Computed values

* dissociation of adsorbed CH3OH into adsorbed CH2OH and H on C6H6-precovered Mo(321) (1.2 C6H6 per nm²), in-plane cell area 1.67 nm²: harmonic transition-state theory on rev-vdW-DF2 (remark: this method missed its lab check on clean surfaces' barriers; any barrier to entering the layer is left out) log10 of the reaction probability per collision from the gas (300 °C, if the layer doesn't block it) -0.4
* reaction Rh(acac)3* → Rh(CH3C(O)CHC(CH2)O)(acac)2* + H* on Rh(211) precovered with 11.2 B per nm², 1.78 nm² cell, acac: acetylacetonate: harmonic transition-state theory on rev-vdW-DF2 (remark: this method missed its lab check on clean surfaces' barriers; may be too fast, as any rise to the separated fragments isn't counted) log10 of the reaction probability per collision from the gas (300 °C) 0.0
* reaction Ru(CH2CHCHCH2)(PhEt)* → Ru(CH2CHCHCH2)* + PhEt* on Ru(10-15) precovered with 5.9 NH per nm², 1.69 nm² cell, PhEt: ethylbenzene: harmonic transition-state theory on r2SCAN+rVV10//rev-vdW-DF2 (remark: the same calculation in rev-vdW-DF2 missed its lab check on clean surfaces' barriers; the barrier may be far too high, as the path may not begin at the reactant's lowest pose; the layer rearranges into a higher form than its reference, and a lower one may exist; the search may have missed a lower arrangement of the layer; may be too fast, as any rise to the separated fragments isn't counted) log10 of the reaction probability per collision from the gas (300 °C, if the layer doesn't block it) 0.0
* dissociation of adsorbed N2H4 into adsorbed NH2NH and H on CH2CHCH2-precovered Ir(211) (1.8 CH2CHCH2 per nm²), in-plane cell area 1.09 nm²: harmonic transition-state theory on r2SCAN+rVV10//rev-vdW-DF2 (remark: the same calculation in rev-vdW-DF2 missed its lab check on clean surfaces' barriers; any barrier to entering the layer is left out) log10 of the reaction probability per collision from the gas (300 °C, if the layer doesn't block it) 0.0